Q: What does r2SCAN meta-GGA give for tetragonal Rb₄OBr₂ [No. 139] (temperature: 300, carriers: electrons, doping: 19)?
A: The electron deformation potential is 0.7 eV and the high-frequency dielectric constant used as input to AMSET is 2.6.

Task: estimate the r2SCAN meta-GGA result for PbFCl-type BiOBr (temperature: 300, carriers: electrons, doping: 19).
Answer: electron deformation potential 4.4 eV and high-frequency dielectric constant used as input to AMSET 6.0